Computed values

zincblende HgTe, (110) facet, thickness t = 11.8 Å | GGA-PBEsol (remark: doubtful: it includes the strain energy of another functional's geometry) | E_surf: 0.2 J/m2